First-principles data

formula  space group  theory  result
monoclinic S2 Se1 Si1 Y4  P2/m  r2SCAN meta-GGA  ε2 at 3 eV excluding the intraband (Drude) term 6.3; ε2 at 5 eV excluding the intraband (Drude) term 5.6
tetragonal Al8 Y1  I4/mmm  r2SCAN meta-GGA  ε2 at 0.5 eV excluding the intraband (Drude) term 185; ε2 at 0.75 eV excluding the intraband (Drude) term 105; ε2 at 1 eV excluding the intraband (Drude) term 78; ε2 at 1.25 eV excluding the intraband (Drude) term 60; ε2 at 1.5 eV excluding the intraband (Drude) term 48; ε2 at 2 eV excluding the intraband (Drude) term 37
orthorhombic Ge3 Hf1 Pd3 Sc2  Amm2  r2SCAN meta-GGA  ε2 at 0.5 eV excluding the intraband (Drude) term 46; ε2 at 0.75 eV excluding the intraband (Drude) term 18; ε2 at 1 eV excluding the intraband (Drude) term 16; ε2 at 1.25 eV excluding the intraband (Drude) term 16; ε2 at 1.5 eV excluding the intraband (Drude) term 17; ε2 at 2 eV excluding the intraband (Drude) term 18
cubic Au1 Pd1 Sc1 Zn1  F-43m  r2SCAN meta-GGA  ε2 at 3 eV excluding the intraband (Drude) term 8.2; ε2 at 5 eV excluding the intraband (Drude) term 7.1
trigonal Al13 Ba7  P-3m1  r2SCAN meta-GGA  ε2 at 0.5 eV excluding the intraband (Drude) term 57; ε2 at 0.75 eV excluding the intraband (Drude) term 49; ε2 at 1 eV excluding the intraband (Drude) term 37; ε2 at 1.25 eV excluding the intraband (Drude) term 34; ε2 at 1.5 eV excluding the intraband (Drude) term 25; ε2 at 2 eV excluding the intraband (Drude) term 20
monoclinic Cu5 Pd1 Pt6  P2/m  r2SCAN meta-GGA  ε2 at 0.5 eV excluding the intraband (Drude) term 122; ε2 at 0.75 eV excluding the intraband (Drude) term 60; ε2 at 1 eV excluding the intraband (Drude) term 42; ε2 at 1.25 eV excluding the intraband (Drude) term 34; ε2 at 1.5 eV excluding the intraband (Drude) term 28; ε2 at 2 eV excluding the intraband (Drude) term 18
monoclinic Al4 Au7 Y3  C2/m  r2SCAN meta-GGA  ε2 at 0.5 eV excluding the intraband (Drude) term 83; ε2 at 0.75 eV excluding the intraband (Drude) term 57; ε2 at 1 eV excluding the intraband (Drude) term 41; ε2 at 1.25 eV excluding the intraband (Drude) term 31; ε2 at 1.5 eV excluding the intraband (Drude) term 25; ε2 at 2 eV excluding the intraband (Drude) term 17
monoclinic Ca2 Ge2 Pt3  C2/m  r2SCAN meta-GGA  ε2 at 3 eV excluding the intraband (Drude) term 11; ε2 at 5 eV excluding the intraband (Drude) term 6.6